DFT results

Compound; Space group; System; Method; Remark; Result
TlAuP2; R3m, #160; -; r2SCAN; -; "DOS within ~0.2 eV of E_F 0.583 states/eV per atom; average v_F 6.097 10⁵ m/s"
W2SSe3; P21/m, #11; -; HSE06@PBE; -; calculated band gap 1.4 eV
PbMg2SSe2; P-3m1, #164; cell parameters taken from PbCd2SSe2; PBE; without LO-TO splitting; highest Γ-point phonon frequency 273 cm-1
MnP-type nickel monosilicide; Pnma, #62; -; r2SCAN; -; DOS within ~0.4 eV of E_F 0.250 states/eV per atom